First-principles data

copper tin oxide (Cu6SnO8) [Fm-3m]
functional: DFT-PBEsol
electronic density of states near the Fermi level (within about 0.4 eV): 0.436 states/eV per atom

CuAu3Ag2Zn8 [Pm]
functional: PET-OMat-S (machine-learned potential)
Debye temperature ΘD from the average sound velocity: 185.7 K

ordered Ga0.5Al1.5NP (0 1 0) surface [Cm], 3.5 Å film
functional: MS-PBEl
calculated minimum direct band gap: 2.806 eV

CaBi2O4 [C2/m]
functional: r²SCAN+rVV10
atomic volume: 16.9 Å³ per atom

Pt4Ag intermetallic [I4/m]
functional: r²SCAN+rVV10
calculated Eg: 0.00 eV

potassium beryllium phosphide (K4BeP2) [R-3m]
functional: WC
calculated Eg: 0.88 eV

YbCuAl2 [C2/m], Sc substituting for Yb (20-fold site), 1 in 9
functional: DFT-r2SCAN
remark: doubtful: two programs disagree under PBEsol
electronic density of states near the Fermi level (within about 0.4 eV): 2.254 states/eV per atom

InGa5TeSe5 [Cm], 2D sheet, 2 layers
functional: HSE06+D3
average nearest-neighbor distance: 2.486 angstrom
thickness t measured between outermost atomic centres: 13.56 angstrom
mean interlayer spacing ⟨d⟩: 8.427 angstrom

Ruddlesden–Popper Sr3Ti2O7, K_Sr (12-fold site), 1 in 6
functional: DFT-PBEsol
net magnetic moment of the simulation cell (spin only): 0.992 μ_B
largest single-site spin moment (m_max): 0.148 μ_B

calcium rhodium cobalt phosphide (CaRhCoP2) [I-4m2], (1 0 0) surface plane, 5.8 Å film
functional: DFT-PBEsol
vacuum work function: 4.21 eV

USeO5 [P21/m], 2D sheet, 2 layers
functional: HISS
calculated minimum direct band gap: 5.352 eV

Cr2CoGe [F-43m]
functional: PBEsol+DMFT
largest lasting magnetic moment of any d shell in the paramagnetic regime: 1.033 μ_B
largest instantaneous d-electron local moment: 2.160 μ_B
m*/m_band: 1.847

TiTa2Mo3 intermetallic [P4/mmm], (1 1 0) surface plane, 6.7 Å film
functional: EAM (force field)
surface energy σ: 2.01 J m⁻²

silver aluminum telluride (Ag2AlTe3) [Cc], (0 1 0) surface plane, 13.3 Å film
functional: DFT-r2SCAN
electronic density of states near the Fermi level (within about 0.2 eV): 0.692 states/eV per atom

Al2GaB3N6 (10-10) surface [P31m], 4.3 Å film
functional: DFT (LDA)
ionization energy: 5.21 eV

GaAlBN3 [P21], neutral V_Al, 36-atom cell
functional: DFT-r2SCAN
calculated widest DOS gap near the Fermi level EF: 2.914 eV
calculated energy of the lowest unoccupied state relative to the highest occupied state: 0.087 eV

cesium copper fluoride (CsCuF3) [P4/mbm], (1 0 0) surface plane, 9.7 Å film
functional: DFT-r2SCAN
ionization energy: 6.51 eV

La5Ge2Te [Fmmm], neutral Ge_Te, 32-atom cell
functional: TM
electronic density of states near the Fermi level (within about 0.4 eV): 1.116 states/eV per atom

MgLa3Y2 intermetallic [P4/mmm]
functional: DFT-PBEsol
remark: without LO-TO splitting
highest-frequency Γ mode without LO–TO splitting: 197 cm-1

HfTiMoPd intermetallic [P4mm]
functional: LDA (VWN)
electronic density of states near the Fermi level (within about 0.2 eV): 0.686 states/eV per atom
average electron speed at the Fermi level: 3.576 10⁵ m/s

Cs2CuMnI5Cl [Fmm2]
functional: DFT-PBEsol
electron band mass: 0.54 m_0

inverse Heusler Fe2CoAl (1 1 0) surface, 8.0 Å film
functional: optB88-vdW
calculated Eg: 0.00 eV

V8W intermetallic [I4/mmm], Cr_V (14-fold site), 1 in 24
functional: BEEF-vdW
electronic density of states near the Fermi level (within about 0.4 eV): 1.439 states/eV per atom

cobalt nickel silicide (CoNiSi2) [P21], (0 0 1) surface plane, 8.8 Å film
functional: DFT-PBEsol
surface energy σ: 1.55 J m⁻²